First-principles data

| formula | system | functional | change in the cell's outward dipole (after the step, with any gaseous product gone, from the surface before the step) [e Å] |
|---|---|---|---|
| (100) face of silicon in the 2×1 reconstruction, with each dimer passivated by one NH$_{2}$ and one H and NH$_{2}$ confined to one side of the row | etch step (*Si)2(*SiH)Si(NH2) + HBr(g) → (*Si)2(*SiH)SiBr + NH3(g) (HBr replacing NH2), 1.18 nm² supercell | r2SCAN+rVV10 | -0.17 |